First-principles data

[scalar-relativistic r2SCAN] two-atom system of uncharged Ar and Bi in free space, lowest electronic state found: energy of the next electron configuration found above the lowest (0.35 Å apart) = 0.52 eV, energy of the next electron configuration found above the lowest (0.4 Å apart) = 0.88 eV, energy of the next electron configuration found above the lowest (0.45 Å apart) = 0.99 eV, energy of the next electron configuration found above the lowest (0.5 Å apart) = 0.01 eV, energy of the next electron configuration found above the lowest (0.6 Å apart) = 0.02 eV, energy of the next electron configuration found above the lowest (0.8 Å apart) = 0.31 eV
[scalar-relativistic r2SCAN] two-atom system of uncharged Fe and Ag in free space, lowest electronic state found: energy of the next electron configuration found above the lowest (0.9 Å apart) = 0.55 eV, energy of the next electron configuration found above the lowest (1 Å apart) = 0.76 eV, energy of the next electron configuration found above the lowest (1.1 Å apart) = 0.37 eV, energy of the next electron configuration found above the lowest (1.2 Å apart) = 0.55 eV, energy of the next electron configuration found above the lowest (1.3 Å apart) = 0.90 eV, energy of the next electron configuration found above the lowest (1.4 Å apart) = 0.15 eV
[scalar-relativistic r2SCAN] two-atom system of uncharged B and Ti in free space, lowest electronic state found: energy of the next electron configuration found above the lowest (0.9 Å apart) = 0.14 eV, energy of the next electron configuration found above the lowest (1 Å apart) = 0.34 eV, energy of the next electron configuration found above the lowest (1.5 Å apart) = 0.63 eV, energy of the next electron configuration found above the lowest (1.6 Å apart) = 0.24 eV
[scalar-relativistic r2SCAN] two-atom system of uncharged Mo and Rh in free space, lowest electronic state found: energy of the next electron configuration found above the lowest (1.5 Å apart) = 0.14 eV, energy of the next electron configuration found above the lowest (1.6 Å apart) = 0.12 eV, energy of the next electron configuration found above the lowest (1.8 Å apart) = 0.14 eV, energy of the next electron configuration found above the lowest (2 Å apart) = 0.08 eV